Calculated properties

[DFT-PBE] tetragonal Hf2Ni2Sn intermetallic (space group P4/mbm, No. 127), +2.25% uniaxial strain along [100]: volume = 17.1 A^3/atom
[GFN1-xTB (tight binding)] monoclinic GeSi (space group Cm, No. 8), +1.6% biaxial strain in the (001) plane: volume = 23.7 A^3/atom
[Stillinger-Weber (force field)] orthorhombic S2SeTeZn4 (space group Pmm2, No. 25), -2% biaxial strain in the (010) plane: volume = 22.3 A^3/atom
[rigid-ion Morse (force field)] BaCaTi2O6 (space group Amm2), -1% biaxial strain in the (001) plane (remark: doubtful): volume = 11.9 A^3/atom